First-principles data

Compound  Space group  System  Theory  Computed energy gap [eV]
MnFeCo₂Pt₂Ni₂  P4/mmm  2/2 superlattice  PBE  0.0